Calculated properties

At the r2SCAN+rVV10 level, a surface Si atom (bonded to 4 Ni and Si, and to O of the adsorbate; 0.1 Å above the adsorbate-free surface's top heavy atom) beside reacted AlMe2(OiPr) (split into C4H10AlO (on Ni and Si) and CH3 (on Si)) on bare NiSi(010), in the setting Pnma, whose b is the shortest axis (coverage 0.44 per nm²) (remark: the thin slab distorts; the surface is metastable, as it has a lower form; other products may be lower) shows a shortest bond length Si-Ni of 2.25 Å, a longest bond length Si-Ni of 2.38 Å, a bond length Si-Si of 2.48 Å and a bond length Si-O (to the adsorbate) of 1.76 Å.